Calculated properties

Crystal  Symmetry  Case  Method  Remark  Result
rhombohedral Sb4Se3  R-3m, rhombohedral  uniaxial strain ∥ [1-100]: -2%  r²SCAN+D3(BJ)  without LO-TO splitting  highest-frequency Γ mode without LO–TO splitting 203 cm⁻¹
monoclinic Y7InO12  Pm, monoclinic  -  DFT (LDA)  -  calculated min. direct gap 2.460 eV
trigonal LaAu2InO4  P-3m1, trigonal  -  DFT (r2SCAN)  -  average volume per atom 17.2 A^3/atom
tetragonal RhPt2Zn  I-4m2, tetragonal  -  hybrid DFT (HSE06)  -  average DOS within approximately ±0.2 eV of the Fermi level 0.957 states/eV per atom; mean Fermi velocity ⟨vF⟩ 2.738 10⁵ m/s
cubic Si4C3Ge  P-43m, cubic  -  DFT (r2SCAN)  doubtful  ρ(300 K) 44.1 uOhm cm
monoclinic Al2S2IBr  Cm, monoclinic  -  rev-vdW-DF2  -  lowest zone-center optical phonon frequency (negative if imaginary) 37.18 cm⁻¹
monoclinic NaRbBi2S4  C2, monoclinic  -  DFT (r2SCAN)  -  electron effective mass m* 0.46 m_0
rhombohedral KGaC2O6  R-3, rhombohedral  fixed KAlC2O6 cell  HSE12s  -  calculated energy gap 6.49 eV